Computed values

CrInO₂ (space group R3̄m, No. 166), (112̄0) facet, film 7.5 angstroms in thickness / LDA / vacuum work function: 4.03 eV
Ni₂PdCo₃ (space group P4/mmm, No. 123), (101) facet, film 7.3 angstroms in thickness / r²SCAN / DOS near E_F (about ±0.2 eV): 0.904 states/eV per atom / spin polarisation in the vicinity of the Fermi level: -67.74 % / maximum local spin moment: 2.072 μ_B
CuAu₂Pd₂ (space group C2/m, No. 12) / HISS / DOS near E_F (about ±0.2 eV): 0.203 states/eV per atom
Sn₂VTa₅ (space group P4̄m2, No. 115), tin-site indium, 1 of 8 replaced / HSE06 / DOS near E_F (about ±0.4 eV): 0.852 states/eV per atom
AgPbAsS3 (space group P21/c), (001) surface, 10.8 Å film / HSE06 / electron affinity (EA): 3.50 eV
CoAuF₆ (space group P1̄, No. 2) / rMS-RPBEl (remark: doubtful) / conduction-band effective mass: 3.24 m₀
InGa3Sb4 (space group Pmm2), neutral Ga-on-Sb antisite (next to 4 Ga), 32-atom cell / PBEsol+D3 / theoretical highest occupied to lowest unoccupied eigenvalue gap: 0.000 eV
MgNb2Ir2 (space group P4/mbm), (100) surface, 15.3 Å film / PET-OMat-S (machine-learned potential) / surface formation energy: 2.31 J m⁻²
InAl2PSb2 (space group Imm2) / PBEsol / θ_D from the mean sound velocity: 285.6 K
MoW₈ (space group I4/mmm, No. 139), (110) facet, film 20.0 angstroms in thickness / rev-vdW-DF2 / DOS near E_F (about ±0.2 eV): 0.586 states/eV per atom
HgZn2SeTe2 (space group I-4m2), neutral Zn vacancy, 30-atom cell, from the pure elements / LAK (remark: doubtful: it includes the strain energy of another functional's geometry) / E_form: 2.22 eV
Ta₂Bi₄O₁₁ (space group P1̄, No. 2) / TM (remark: doubtful: it includes the strain energy of another functional's geometry) / E_f: -2.03 eV/atom